DFT-PBEsol gives K4Cu2AsSb (Amm2) a mean electron mass of 0.36 m_e. DFT-PBEsol predicts that monoclinic PbGe₇SeTe₇ (Cm, monoclinic) (-1.5% uniaxial strain along [100]) (remark: doubtful: the gap is so narrow that the bands may be inverted) has a mean electron mass of 0.23 m_e. SG4 gives Na2AgTlF6 (R3) (at 5 GPa) a mean electron mass of 0.57 m_e. rMS-RPBEl gives monoclinic Mg₂CdI₆ (C2/m, monoclinic) (at 2 GPa) a mean electron mass of 0.71 m_e. DFT-r2SCAN predicts that rhombohedral ordered AlP₀.₂Sb₀.₈ (R3m, rhombohedral) (+1% biaxial strain in the (0001) plane) has a mean electron mass of 0.17 m_e. DFT-PBEsol gives GaLuO3 (R3m) (on the lattice of GaInO3) a mean electron mass of 0.26 m_e. DFT-r2SCAN gives AlSiO3 (P-31m) (+1% biaxial strain in the (0001) plane) (remark: doubtful: two programs disagree under PBEsol) a mean electron mass of 1.18 m_e. r2SCAN-L gives HfTiSi2C4 (P3m1) a mean electron mass of 0.66 m_e. DFT-HSE06 predicts that trigonal Pb₂CdBeS₄ (P3m1, trigonal) (on the lattice of Pb2CdBeSe4) has a mean electron mass of 0.88 m_e. DFT (LDA) predicts that triclinic C₆Al₂Cl₁₀N₂S₄ (P1̄, triclinic) (at 1 GPa) has a mean electron mass of 1.65 m_e. vdW-DF-cx predicts that monoclinic PbHg₃TeSe₃ (Cm, monoclinic) has a mean electron mass of 0.20 m_e. rSCAN gives RbBrCl2 (R-3m) (-1% biaxial strain in the (0001) plane) a mean electron mass of 1.09 m_e. r2SCAN+rVV10 gives monoclinic C₅FeO₅ (C2/c, monoclinic) (at 6 GPa) a mean electron mass of 3.29 m_e. r2SCAN+D3(BJ) predicts that trigonal Mg₂SiS₄ (P3̄m1, trigonal) (-1% uniaxial strain along [11-20]) has a mean electron mass of 0.34 m_e. DFT-PBEsol predicts that monoclinic CuZnAlSe₃ (Cm, monoclinic) has a mean electron mass of 0.09 m_e. DFT-HSE06 gives hexagonal Lu₂CN₂O₂ (P6₃/mmc, hexagonal) (on the lattice of In2CN2O2) a mean electron mass of 0.65 m_e. DFT (LDA) predicts that triclinic LiBaSbICl₅ (P1, triclinic) has a mean electron mass of 0.72 m_e. DFT (LDA) gives triclinic C₄H₂₀B₄Cl₂P₂O₆ (P1̄, triclinic) (remark: doubtful) a mean electron mass of 8.48 m_e. WC gives monoclinic ordered In₀.₁Ga₀.₁Al₀.₈As₀.₄P₀.₆ (Pm, monoclinic) (+0.75% biaxial strain in the (001) plane) (remark: doubtful) a mean electron mass of 0.33 m_e. DFT (LDA) gives orthorhombic Al₄GaNP₄ (Imm2, orthorhombic) (-2% uniaxial strain along [001]) a mean electron mass of 0.20 m_e. r2SCAN+D3(BJ) gives trigonal AlGeTe₃ (P3̄1m, trigonal) (remark: doubtful) a mean electron mass of 0.29 m_e. DFT-r2SCAN predicts that M-type LuTaO₄ (C2/c, monoclinic) (remark: doubtful) has a mean electron mass of 1.63 m_e. DFT-PBEsol predicts that Cs2CaZn2S4 (C2/m) (+2% uniaxial strain along [010], other dimensions held) has a mean electron mass of 0.28 m_e. DFT-HSE06 predicts that MgAl2GeO6 (R3) has a mean electron mass of 0.40 m_e.